Calculated properties

Crystal, Symmetry, System, Functional, Mean dopant–neighbour distance over the 3 closest atoms [Å], Volume change per atom [%]
TlSnCl₃, No. 148, "In_Sn, 1 in 6", rVV10, 2.757, -0.540